[HSEsol] cubic TiAl3, +4.5% shear strain between [110] and [001]: min. optical phonon freq. at Γ (imag. as negative) = 265.6 cm^-1
[PBEsol+D3] rhombohedral Cs3SbF6 (space group R3, #146): formation energy per atom = -2.8 eV per atom